PBEsol+SOC gives HgHfPd (space group P4/nmm) a DOS within ~0.2 eV of E_F of 0.524 states/eV per atom. HSE06 gives Cu3Au-type Pt3Sn ((001) biaxial strain, ε_∥ = +2%, ε_⊥ = 0) a frequency of the lowest Γ-point optical mode (negative values denote imaginary frequencies) of 77.52 cm⁻¹.